RuBi4I2 (I4/m) / r2SCAN + spin-orbit coupling (remark: The undoped crystal's own electrons and holes change the coefficient by 10 μV/K or more up to 10¹⁹ per cm³ at 600 K and up to 10²⁰ at 900 K, and the second set's often at heavier doping and lower temperature too. Those values, of which some even have their sign reversed, hang on the gap, and on giving electrons and holes the same relaxation time. r2SCAN usually makes a gap too narrow. HSE06 gives these bands a gap of 0.83 eV) / intrinsic S at 600 K: -396 μV/K / intrinsic S at 900 K: -305 μV/K
Cu2InBS4 (I-4) / r²SCAN / average on-site harmonic force constant for copper: 60 N/m / average on-site harmonic force constant for indium: 167 N/m / average on-site harmonic force constant for boron: 200 N/m / average on-site harmonic force constant for sulfur: 184 N/m